Calculated properties

[r2SCAN] GeSiO4 in C2, C2 order with 12% unlike pairs (remark: doubtful: it includes the strain energy of another functional's geometry): relative energy vs. the C2 ordering with 75% heteroatomic pairs = -13.91 meV atom⁻¹
[PBE] yttrium indium nitride (YIn2N3) in Immm, -0.8% (001) biaxial strain: strain-induced change in total energy = 2.075 meV atom⁻¹, ⟨σ∥⟩ (tension positive) = -2.748 GPa
[SevenNet-0 (machine-learned potential)] HfWN2 in P-6m2: elastic stiffness coefficient c44 = 66.80 GPa, Hill-averaged Poisson ratio = 0.390, longitudinal sound velocity vl (polycrystalline) = 6.423 km/s, transverse elastic wave velocity in the polycrystal = 2.731 km/s, Debye temperature from elastic constants = 417.7 K
[rSCAN] lanthanum rhodium silicide (LaRhSi3) in I4mm: calculated bandgap = 0.0 eV; vs measured: band gap = 0 eV (tI10 (BaNiSn3 type), a metal, no gap)
[revPBE+D3(BJ)] ordered In0.5Al0.5P0.5As0.5 in P3m1, -0.8% (0001) biaxial strain: lowest zone-centre optic mode frequency (negative when imaginary) = 57.34 1/cm
[PBEsol] cadmium gold phosphide (CdAuP3) in C2/m, -2% (010) biaxial strain: volume per atom = 19 Å³ per atom
[PBE] PtCu3Al4 intermetallic in P4/mmm (remark: doubtful: it includes the strain energy of another functional's geometry): formation energy from the elements = -0.4 eV atom⁻¹
[GFN1-xTB (tight binding)] WMo2ReS8 in P3m1, +1.5% shear strain between [1-100] and [11-20]: density of states N(E) averaged over approximately EF ± 0.4 eV = 0.288 states/eV per atom